* F<sub>2</sub>Ge (P2<sub>1</sub>2<sub>1</sub>2<sub>1</sub>), -4.5% biaxial strain in the (100) plane, other dimensions held: rev-vdW-DF2 (remark: doubtful) effective mass of electrons 0.86 m0
* In4TeSeS2, sheet, +1% uniaxial strain in its plane, at right angles to a shortest lattice vector: PBEsol effective mass of electrons 0.20 m0
* O<sub>7</sub>P<sub>2</sub>Pb<sub>2</sub> (P2<sub>1</sub>/c), +3% biaxial strain in the (001) plane: PBEsol (remark: doubtful) effective mass of electrons 0.93 m0
* GeMgO<sub>3</sub> (Cm), +0.5% uniaxial strain along [100]: r2SCAN effective mass of electrons 0.30 m0
* gamma-BrCu, +1% biaxial strain in the (111) plane: PBEsol effective mass of electrons 0.11 m0 [expt.: unstrained BrCu (zinc blende, F-43m): electron mass = 0.21 m_e]
* MgO<sub>4</sub>Sn<sub>3</sub> (P4mm), at 0.5 GPa: rev-vdW-DF2 effective mass of electrons 0.46 m0
* AlAs<sub>6</sub>Ga<sub>5</sub> (Cm), +1.6% uniaxial strain along [001]: LDA (remark: doubtful: the gap is so narrow that the bands may be inverted) effective mass of electrons 0.02 m0
* GeAs2S4 (Pnma): PBE effective mass of electrons 0.29 m0
* O<sub>6</sub>Si<sub>2</sub>Sn (C222): GLLB-SC effective mass of electrons 0.71 m0
* n = 3 Ruddlesden–Popper O<sub>10</sub>Sr<sub>4</sub>Ti<sub>3</sub>, -0.8% uniaxial strain along [100]: PBEsol effective mass of electrons 0.59 m0
* willemite-II N<sub>4</sub>Si<sub>3</sub> (I-43d), +1.5% uniaxial strain along [111], other dimensions held: GFN1-xTB (tight binding) effective mass of electrons 0.78 m0 [expt.: N4Si3 (amorphous): electron mass = 0.5 m_e (film, approximate value)]
* HfO<sub>8</sub>SiTiZr (P2): PBE (remark: doubtful) effective mass of electrons 1.09 m0
* wurtzite CSi, +0.8% biaxial strain in the (10-10) plane: PBEsol effective mass of electrons 0.36 m0 [expt.: unstrained CSi (alpha, wurtzite, P63mc): electron mass = 0.6 m_e (300 K)]
* Br<sub>5</sub>CdClCs<sub>2</sub>Sn (Amm2): PBEsol effective mass of electrons 0.28 m0
* PbCaZr2O6 (Cmmm): r2SCAN+rVV10 (remark: doubtful) effective mass of electrons 0.67 m0
* GeHfO<sub>8</sub>Sn<sub>2</sub> (Cmm2), -1.5% uniaxial strain along [100]: r2SCAN effective mass of electrons 0.31 m0
* GaN<sub>3</sub>ScY (P3m1): PBE effective mass of electrons 0.37 m0
* BaO<sub>6</sub>SrZr<sub>2</sub> (P4/mmm), +1.6% uniaxial strain along [100], other dimensions held: PBE (remark: doubtful: the result may have an error that comes from the set-up or the analysis) effective mass of electrons 0.48 m0
* Mo<sub>2</sub>SSe<sub>3</sub> (P-3m1): PBE+D3(BJ) effective mass of electrons 0.59 m0
* B<sub>2</sub>H<sub>8</sub>Mg (P4<sub>2</sub>nm), -1% biaxial strain in the (100) plane: r2SCAN effective mass of electrons 0.59 m0
* BiO<sub>8</sub>Sc<sub>2</sub>Ta (I-4), on the lattice of Sc2TaNbO8: r2SCAN+rVV10 effective mass of electrons 1.16 m0
* CdS<sub>2</sub>Zn (P6<sub>3</sub>mc), +2% biaxial strain in the (10-10) plane, other dimensions held: GLLB-SC effective mass of electrons 0.18 m0
* cubic perovskite BaO<sub>3</sub>Zr, +2.4% uniaxial strain along [111], other dimensions held: PBEsol effective mass of electrons 0.48 m0
* BeCdSeS (Pmm2): LDA effective mass of electrons 0.19 m0
* F<sub>3</sub>PY<sub>2</sub> (Cmmm), at 4 GPa: GLLB-SC effective mass of electrons 1.01 m0
* AgGaSeTe (Cc): PBE effective mass of electrons 0.05 m0
* cubic K<sub>2</sub>O<sub>3</sub>Sn<sub>2</sub>, -0.8% biaxial strain in the (111) plane: PBEsol (remark: doubtful) effective mass of electrons 0.69 m0
* AlGa<sub>2</sub>O<sub>6</sub>Sc (Cm), +1.5% biaxial strain in the (100) plane, other dimensions held: PBE effective mass of electrons 0.34 m0
* ZnAl2O4 spinel (Fd-3m), +1.5% biaxial strain in the (001) plane: revPBE effective mass of electrons 0.33 m0
* AlB2N3 (P63/mmc): PBE+D3(BJ) effective mass of electrons 0.73 m0
* AlN (Fm-3m), at 1.5 GPa: PBE effective mass of electrons 0.41 m0
* O<sub>6</sub>Pb<sub>2</sub>SnTi (P4mm): PBEsol (remark: doubtful) effective mass of electrons 0.76 m0